Computed values

According to r2SCAN on HSE06 geometries, copper replacing zinc next to a vacant oxygen site in wurtzite ZnO (charge 0, spin 1/2, about Cs symmetry, nucleus: Zn with 3 O at 2.01 Å, 3.03 Å from the atom with the most spin, mean of 2 alike) (remark: this charge is never the stable one) has an eQV_zz/h (⁶⁷Zn) of 4.43 MHz and a Voronoi spin population of the atom of 0.003 electrons.
According to DD-PBE0 on HSE06 geometries, zinc replacing aluminum next to a vacant aluminum site in w-AlN (charge -1, spin 3/2, about Cs symmetry, nucleus: Zn with 4 N at 1.97 to 2.03 Å, part of the defect, 1.97 Å from the atom with the most spin) has an eQV_zz/h (⁶⁷Zn) of -5.19 MHz and a Voronoi spin population of the atom of 0.012 electrons.